Crystal, Method, Remark, Formation energy per atom [eV/atom]
amorphous As15Se66.3Te18.7, r2SCAN+D3, a learned potential made the glass, 0.0513
"non-crystalline germanium-arsenic-selenium-sulfur (31 at.% Ge, 27 at.% As, 4.6 at.% Se and 37.4 at.% S)", r2SCAN+D3, a learned potential made the glass, -0.0938
"non-crystalline germanium-arsenic-tellurium-selenium (35 at.% Ge, 15 at.% As, 11 at.% Te and 39 at.% Se)", r2SCAN+D3, a learned potential made the glass, -0.0761
non-crystalline Al-Ta-Si-O (cation ratio Al:Ta:Si = 55:31:14), DFT (r2SCAN), a learned potential made the glass, -3.024
"non-crystalline arsenic-tellurium-sulfur (19 at.% As, 62.4 at.% Te and 18.6 at.% S)", r2SCAN+D3, a learned potential made the glass, 0.0703
non-crystalline Si-Ta-O (cation ratio Si:Ta = 74:26), DFT (r2SCAN), a learned potential made the glass, -2.917
"non-crystalline germanium-antimony-tellurium-selenium (31 at.% Ge, 11 at.% Sb, 15.1 at.% Te and 42.9 at.% Se)", r2SCAN+D3, a learned potential made the glass, -0.119
"non-crystalline germanium-silicon-selenium (19 at.% Ge, 7 at.% Si and 74 at.% Se)", r2SCAN+D3, a learned potential made the glass, -0.180